{"compound": "gaseous ZrCp⁻", "system": "triplet, anion of: (cyclopentadienyl)zirconium", "method": "PBE0-D3(BJ)//ωB97X-D3(BJ)", "quintet-state electronic energy with respect to the triplet state [eV]": 0.17}
{"compound": "(0001) face of ruthenium with 25% of its hcp hollows filled by oxygen in a 2×2 superstructure", "system": "Br atom (bonded to 3 Ru of the surface) of reacted HBr (split into Br (on Ru) and H (on Ru)), 0.99 nm⁻² coverage", "method": "RPBE ΔSCF on r²SCAN+rVV10 geometries", "remark": "other products may be lower", "binding energy of the Br 3d5/2 photoemission line (zero at the Fermi level, calibrated using one measured line) [eV]": 69.21}
{"compound": "gas-phase ion-pair dissociation e⁻ + SeO2Br2 → SeO2Br⁺ (rearranged) + Br⁻ + e⁻", "method": "ωB97M-V//ωB97X-D3(BJ)", "remark": "not checked against measurements", "thermodynamic threshold energy at 0 K [eV]": 7.06}
{"compound": "substitutional H on an O site (H_O) in amorphous InGaZnO4 quenched at 270 K/ps", "system": "site average, EF at the conduction-band edge, referenced to ½O2 and ½H2", "method": "HSE06 (relaxed in HSE06)", "remark": "a learned potential made the glass; not checked against measurements", "formation energy at charge +1 [eV]": 3.16}
{"compound": "cuprite dicopper oxide", "system": "Mo atom occupying a Cu lattice site", "method": "r²SCAN", "net atomic charge of Mo from Bader analysis, defect charge state +1 [e]": 1.36, "net atomic charge of Mo from Bader analysis, defect charge state 0 [e]": 1.21, "net atomic charge of Mo from Bader analysis, defect charge state -1 [e]": 1.09}
{"compound": "elemental silicon-I", "system": "complex of substitutional B and Co at an interstitial site, q = 0, S = 1, approx. C3v", "method": "r²SCAN on HSE06 geometries", "net spin magnetization summed over all B sites [electrons]": 0.09, "net spin magnetization summed over all Co sites [electrons]": 1.62, "net spin magnetization summed over all Si sites [electrons]": 0.30}
{"compound": "non-crystalline In–Ga–Zn oxide with [In]:[Ga]:[Zn] = 1:1:4", "system": "O atom (bonded to 2 In and 2 Zn; to 3 In and 1 Zn without the defect; 3.48 Å from the defect) at an O vacancy (charge 0; the missing O was bonded to 1 In, 1 Ga and 1 Zn; nearest metals In at 1.1 Å, Zn at 1.8 Å, Ga at 2.9 Å, Zn at 3.1 Å and Zn at 3.3 Å)", "method": "LAK on r²SCAN geometries", "remark": "such values missed their lab check; a learned potential made the glass", "¹⁷O quadrupolar coupling constant C_Q [MHz]": 1.53}
{"compound": "perovskite-phase CaTiO3 with Y occupying 2 of the Ca sites and Al occupying 2 of the Ti sites in 8 formula units", "system": "single SQS, zero stress, space group P1", "method": "PBEsol", "remark": "not checked against measurements", "lowest zone-center optical phonon frequency of the 40-atom cell without LO-TO splitting [cm^-1]": 96, "ω_max(Γ) (optical modes, 40-atom cell, no LO-TO splitting) [cm^-1]": 791}
{"compound": "gaseous GaMe(hfac)", "system": "name: (hexafluoroacetylacetonato)(methyl)gallium", "method": "ωB97M-V//ωB97X-D3(BJ)", "ΔE_relax (cation, neutral geometry → cation geometry) [eV]": -0.51}
{"compound": "rhombohedral B13N2", "method": "optB88-vdW//rev-vdW-DF2", "remark": "not checked against measurements; has imaginary modes", "ΔHf (from α-boron and N₂ gas) [eV/atom]": -0.24}
{"compound": "YRh3", "space_group": "P63/mmc", "system": "crystal structure from r2SCAN", "method": "r²SCAN + Boltzmann transport with a constant mean free path", "remark": "this method missed its lab check; the bands' parts of the mean Hall coefficient nearly cancel, so unequal scattering could change even its sign", "295 K ordinary Hall coeff. (low field, B along a, − for electrons, + for holes) [×10⁻¹⁰ m³/C]": -1.45, "ordinary part of the weak-field Hall coefficient at 295 K for H//c (RH < 0 if electron-like) [×10⁻¹⁰ m³/C]": 2.57, "directional mean of the ordinary Hall coefficient for ωcτ ≪ 1 at 295 K (RH < 0 for electrons) [×10⁻¹⁰ m³/C]": -0.114}
{"compound": "TS2 of the aqueous Si(NHSiH3)(OH)2-NHSiH3 + H2O reaction assisted by H3PO4 (Si–N cleavage, cluster model of SiN_x)", "system": "3 further explicit waters, etchant at 1 mol/L, associative path; at this point: H transfer", "method": "ωB97M-V/SMD//B3LYP-D4", "Si–N(leaving group) Wiberg bond index": 0.41, "IAO partial charge of the central Si [e]": 1.79, "charge of the departing N atom in the intrinsic atomic orbital basis [e]": -0.94}
{"compound": "hydroxylated wurtzite ZnO(0001) surface with 5.6 OH per nm² in bridge sites", "system": "O atom (in C2F3O2; bonded to C, and to Zn of the surface; one of 2 alike) of the adsorbed product of the step OH* + CF3COOH → O2CCF3* + H2O, 0.92 nm⁻² coverage", "method": "PBEsol ΔSCF on r²SCAN+rVV10 geometries", "remark": "not checked against measurements; the slab has an unscreened polarization field; the product may have lower forms", "O 1s binding energy shift relative to O bonded to C in gas-phase CF3COOH [eV]": -3.80}
{"compound": "gas-phase dissociative electron attachment e⁻ + GaMe2(NHMe) → GaMe2⁻ + NHMe", "method": "ωB97M-V//ωB97X-D3(BJ)", "remark": "not checked against measurements", "thermodynamic threshold energy at 0 K [eV]": 2.68}
{"compound": "bixbyite indium sesquioxide", "system": "In vacancy, -3 charge state, on the C2 indium site", "method": "PBEsol", "remark": "a lower structure may have been missed; this charge state may not be the stable one", "vacancy–O distance (2 nearest O atoms) [Å]": 2.24, "vacancy–O distance (3rd to 4th nearest O atoms) [Å]": 2.45, "distance from the vacancy to the 5th to 6th nearest O atoms [Å]": 2.55}
{"compound": "gaseous Ta(OEt)", "system": "name: ethoxotantalum", "method": "binary-encounter-Bethe (BEB) theory on Hartree-Fock orbitals with an ωB97M-V threshold", "remark": "not checked against measurements; Hartree-Fock's electronic state may differ from DFT's", "rate coefficient for ionization by electron impact (Maxwell–Boltzmann distribution, k_BT_e = 2 eV) [m³/s]": 1.6e-15, "rate coefficient for ionization by electron impact (Maxwell–Boltzmann distribution, k_BT_e = 3 eV) [m³/s]": 7.6e-15, "rate coefficient for ionization by electron impact (Maxwell–Boltzmann distribution, k_BT_e = 5 eV) [m³/s]": 3.1e-14, "rate coefficient for ionization by electron impact (Maxwell–Boltzmann distribution, k_BT_e = 10 eV) [m³/s]": 1.1e-13}
{"compound": "BCl3 on an initially clean (10-10) surface of AlN", "system": "adsorbed as the whole molecule, 1.08 per square nanometre", "method": "r²SCAN+rVV10", "remark": "at best metastable, as a reacted form is lower in r2SCAN+rVV10", "min. d(Cl–Al), adsorbate Cl to surface Al [Å]": 2.67, "largest adsorption-induced change in B-Cl bond length [Å]": 0.028}
{"compound": "wurtzite AlN with 25% Lu on the cation sublattice", "system": "zero external stress, random alloy modelled by one Al36Lu12N48 SQS", "method": "r²SCAN+rVV10", "density (ρ) [g cm⁻³]": 5.548, "effective polar phonon frequency perpendicular to the c axis [cm^-1]": 602, "effective polar phonon frequency for E ∥ c [cm^-1]": 510}
{"compound": "4H-carborundum", "system": "complex of a Ti atom occupying a Si lattice site and the C vacancy, 4H polytype, charge -1, spin 1/2, on the hexagonal site of C and the quasi-cubic site of Si, about Cs symmetry, nucleus: Si with 3 C at 1.89 to 1.92 Å, 2.75 Å from the atom with the most spin, mean of 2 alike", "method": "r²SCAN on HSE06 geometries", "local spin population from Voronoi analysis [electrons]": 0.162}
{"compound": "gas-phase ion-pair formation e⁻ + MoO(OMe)2 → MoO(OMe)⁻ + OCH3⁺ (rearranged) + e⁻", "method": "B2GP-PLYP-D3(BJ)//ωB97X-D3(BJ)", "remark": "not checked against measurements; a ground state's spin is unsure", "thermodynamic threshold energy at 0 K [eV]": 10.27}
{"compound": "slab model of the tetragonal Hf0.5Zr0.5O2 (112) surface (P42/nmc, free-standing, 8 cation layers)", "system": "bare slab biaxially strained by -3%, Hf and Zr on alternating cation planes, indices based on a 3.6 × 3.6 × 5.2 Å unit cell", "method": "r²SCAN+rVV10", "remark": "not checked against measurements", "parent-crystal energy at the film's strain, referenced to the bulk monoclinic P21/c phase at zero strain [meV per cation]": 159.2}
{"compound": "non-crystalline In–Ga–Zn oxide with [In]:[Ga]:[Zn] = 2:2:1", "system": "O atom (bonded to 1 In, 2 Ga and 1 Zn at 1.85 to 2.37 Å), sample 7, generated by quenching, no defect introduced", "method": "HSE06 on r²SCAN geometries", "remark": "such values missed their lab check; a learned potential made the glass; the sign means little, as η is near 1", "¹⁷O quadrupolar coupling constant C_Q [MHz]": 3.62}
{"compound": "hexagonal close-packed zinc metal", "method": "PBEsol", "a-axis lattice constant [Å]": 2.610, "c-axis lattice parameter [Å]": 4.797, "measured": "a = 2.66, c = 4.93 Å"}
{"compound": "SiI3CH3 adsorbed on Si-terminated TiSi(210) (axes b < c < a)", "method": "detailed balance with unit sticking on rev-vdW-DF2", "remark": "this method missed its lab check on binding energies; an adsorbate has partly split; some starts fell apart, so it may be short-lived", "common logarithm of the desorption rate coefficient k_des in s⁻¹ at 200 °C": -3.3, "common logarithm of the desorption rate coefficient k_des in s⁻¹ at 300 °C": 0.2, "common logarithm of the desorption rate coefficient k_des in s⁻¹ at 400 °C": 2.7}